First-principles data

crystal & space group & case & method & conduction band minimum below the vacuum level [eV] \\
\hline
MgPbBr4 & P2/m & sheet, 1 layer & TASK & 2.52 \\
CaLaAsSe & R3m & (11-20) surface, 10.7 Å film & GGA-PBEsol & 3.18 \\
tetragonal HNSr & I4mm & (110) slab, 10.6 Å film & optB88-vdW & 1.31 \\
Ca2FeReO6 & P21/c & (010) surface, 5.5 Å film & vdW-DF2 & 4.67 \\
orthorhombic OPb & Pnma & sheet, 4 layers & vdW-DF & 2.47 \\
tetragonal AgAlCd$_2$S$_4$ & I$\bar{4}$2m & (100) slab, 14.3 Å film & r²SCAN & 4.98 \\
BeHgS2 & R3m & (11-20) surface, 7.5 Å film & r²SCAN & 4.16 \\
rhombohedral KLiSbTl & R3m & (11$\bar{2}$0) slab, 9.4 Å film & GGA-PBEsol & 3.09 \\
Zn2ZrF8 & C2/m & (001) surface, 12.8 Å film & HSE & 2.84 \\
tetragonal CaCl$_4$CsRb & I4mm & (100) slab, 5.3 Å film & GGA-PBEsol & 1.34 \\
monoclinic Pb$_3$Se$_2$Sn$_2$Te$_3$ & C2/m & (100) slab, 19.1 Å film & GGA-PBEsol & 4.16 \\
In2GaAlSe6 & C2/c & (001) surface, 5.3 Å film & GGA-PBEsol & 4.20 \\